Within G0W0@ωB97X-D3(BJ)//ωB97X-D3(BJ), gaseous WCl5(NEt2) (name: pentachloro(diethylamido)tungsten) (remark: not checked against measurements) is found to have a binding energy of occupied level 7, counted from the highest, with levels of like energy grouped of 12.7 eV, a binding energy of occupied level 8, counted from the highest, with levels of like energy grouped of 13.1 eV, a binding energy of occupied level 9, counted from the highest, with levels of like energy grouped of 13.3 eV, a binding energy of occupied level 10, counted from the highest, with levels of like energy grouped of 13.6 eV, a binding energy of occupied level 11, counted from the highest, with levels of like energy grouped of 13.7 eV and a binding energy of occupied level 12, counted from the highest, with levels of like energy grouped of 13.9 eV.
the gas-phase reaction Ta(CH3)Cl4 + HCl → TaCl5 + CH4 was studied in PBE0-D3(BJ)//ωB97X-D3(BJ) (remark: the same calculation in ωB97M-V missed its lab check on transition metals' reaction enthalpies), where its enthalpy of reaction at 298 K equals -131.2 kJ/mol.
an O vacancy in the interfacial region between Al2O3 and the In-terminated InP(001) substrate (3.3 Å into the amorphous Al2O3 from interface 2, the lower cation-terminated (001) face of InP against Al2O3, at a site bonded to 3 Al) was studied in TASK (remark: one site in one model; one charge is only metastable; a nearby site is lower; a lower state of another sort isn't counted; includes a wider rearrangement of the stack; a lower structure may be missing; the same calculation in HSE06 missed its lab check), where its thermodynamic charge transition level ε(+2/+1) referenced to the InP valence band maximum equals 2.47 eV.
A C atom (in a molecule with no bond to the surface; bonded to 3 H and C; one of 6 alike) of intact adsorbed Mo(NtBu)2(NMe2)2 on (101) surface of α-cristobalite SiO2 bearing 2.4 trimethylsiloxy and 2.4 OH groups per square nanometer (surface coverage 0.61 nm⁻²) was studied in PBEsol ΔSCF on r2SCAN+rVV10 geometries (remark: its lab check passed, but had no case like this; one of several forms of this termination), where its C 1s core ionization energy (relative to the vacuum level of the surface with no adsorbate, calibrated using one experimental peak) equals 289.28 eV.